First-principles data

MgCu4Zn3 (P4/mmm); DFT (r2SCAN); enthalpy of formation: -0.10 eV/atom
Zn4AuLa5 (P4/mmm, tetragonal); DFT (r2SCAN); average QTAIM atomic volume of La: 25.1 Å3; average QTAIM atomic volume of Au: 31.3 Å3; average QTAIM atomic volume of Zn: 27.0 Å3
K2GeTeO6 (R3, rhombohedral); DFT (r2SCAN); enthalpy of formation: -1.65 eV/atom
NdIrSi (P213); DFT (r2SCAN) (remark: metallic, and in good metals electrons carry most of the heat); B/G: 6.50; longitudinal sound velocity: 4.06 km s⁻¹; sound velocity v_T (shear mode): 1.45 km s⁻¹; mean sound velocity v_m: 1.65 km s⁻¹; T_Debye: 177 K; minimal lattice thermal conductivity (k_min): 0.51 W/mK
Al3Sr4Ge (Pmm2, orthorhombic); DFT (r2SCAN); mean atomic volume: 32.4 A^3/atom
AgGe2SiAs4 (Fmm2); DFT (r2SCAN); enthalpy of formation: 0.04 eV/atom
Mg2Tl3SbTe6 (C2/m, monoclinic); r2SCAN+rVV10; Fermi-level DOS projected onto Tl 6s orbitals (per eV per Tl atom): 0.35; Fermi-level DOS projected onto Tl 6p orbitals (per eV per Tl atom): 0.077; Fermi-level DOS projected onto Sb 5s orbitals (per eV per Sb atom): 0.26; Fermi-level DOS projected onto Sb 5p orbitals (per eV per Sb atom): 0.12; Fermi-level DOS projected onto Te 5s orbitals (per eV per Te atom): 0.008; Fermi-level DOS projected onto Te 5p orbitals (per eV per Te atom): 0.66
Ca2CoAuN (P4/mmm); r2SCAN + spin-orbit coupling; Co orbital moment for magnetization along the c axis: 0.053 μ_B; m_orb(Co) for M ∥ a: 0.053 μ_B
NpBi2CeO8 (P-1, triclinic); DFT (r2SCAN); Np spin moment magnitude (with SOC): 0.89 μ_B; total spin moment (SOC included): 0.93 μB per formula unit
Mg4CuO5 (C2/m, monoclinic); DFT (r2SCAN); average electron effective mass: 3.80 m_e
YFeSi (Pnma); DFT (r2SCAN); average QTAIM atomic volume of Y: 15.2 Å3; average QTAIM atomic volume of Fe: 16.3 Å3; average QTAIM atomic volume of Si: 22.5 Å3
BaNi3(CO3)4 (R32); r2SCAN+U; average QTAIM atomic volume of Ba: 21.2 Å3; average QTAIM atomic volume of Ni: 9.2 Å3; average QTAIM atomic volume of C: 3.0 Å3; average QTAIM atomic volume of O: 12.8 Å3
Li2GeSe3 (Cc, monoclinic); DFT (r2SCAN); band gap E_g neglecting spin-orbit coupling (r2SCAN): 1.69 eV
Ni3Na3IO8 (R-3m, rhombohedral); r2SCAN+U; saturation magnetisation μ_0M_s: 0.40 T
VRh2Ge (Pmmn, orthorhombic); DFT (r2SCAN); Fermi-level DOS projected onto Rh 4d orbitals (per eV per Rh atom): 0.49; Fermi-level DOS projected onto V 3d orbitals (per eV per V atom): 1.30; Fermi-level DOS projected onto Ge 4s orbitals (per eV per Ge atom): 0.035; Fermi-level DOS projected onto Ge 4p orbitals (per eV per Ge atom): 0.18
Fe2VO7P (Cm, monoclinic); r2SCAN+U; crystallographic density D_x: 3.97 g/cm^3
CaPt2As2 (P4/nmm); DFT (r2SCAN); Pt 5d orbital occupancy per atom: 8.9; DOS-weighted average of E − E_F over occupied Pt 5d states: -3.75 eV; As 4s orbital occupancy per atom: 1.7; DOS-weighted average of E − E_F over occupied As 4s states: -11.72 eV; As 4p orbital occupancy per atom: 3.7; DOS-weighted average of E − E_F over occupied As 4p states: -4.44 eV
TaCa3O6 (R-3, rhombohedral); DFT (r2SCAN); 11 component of the elastic stiffness tensor in Voigt notation: 179 GPa; 12 component of the elastic stiffness tensor in Voigt notation: 77.8 GPa; 13 component of the elastic stiffness tensor in Voigt notation: 83.3 GPa; 33 component of the elastic stiffness tensor in Voigt notation: 145 GPa; 44 component of the elastic stiffness tensor in Voigt notation: 31.8 GPa; 14 component of the elastic stiffness tensor in Voigt notation: 1.6 GPa
La4S7 (I-42m); DFT (r2SCAN); plasma frequency ω_p: 3.37 eV; root mean square (RMS) electron velocity on the Fermi surface: 10.8 ×10⁵ m/s; λ × ρ_0: 46.6 ×10⁻¹⁶ Ω m²; lowest Drude plasma frequency: 0.07 eV; highest plasma frequency ω_p in any direction: 4.13 eV; ρλ product along the best axis: 31.1 ×10⁻¹⁶ Ω m²
K2Na(CO3)(HCO3)·2H2O (Pnma, orthorhombic); r2SCAN+rVV10; enthalpy of formation: -1.56 eV/atom
Ca2ZnAsP (P21/m); r2SCAN shifted to the HSE06 gap; long-wavelength index of refraction: 2.96; electronic dielectric constant: 8.79; n at 589 nm: 3.59; birefringence in the long-wavelength limit: 0.148; 589 nm birefringence: 0.435; direct-transition absorption onset at α = 1 × 10⁴ cm⁻¹: 2.05 eV
MnCsTe2 (C2/m, monoclinic); r2SCAN+rVV10; average Cs Bader charge: 0.76 e; average Mn Bader charge: 0.89 e; average Te Bader charge: -0.83 e
LiAgZn2F6 (C2/c); DFT (r2SCAN); electron mass parallel to the b-axis: 0.56 m_e; m_e* perpendicular to that axis: 0.58 m_e
ZrSeS2 (P21/m, monoclinic); r2SCAN+rVV10; average electron effective mass: 0.81 m_e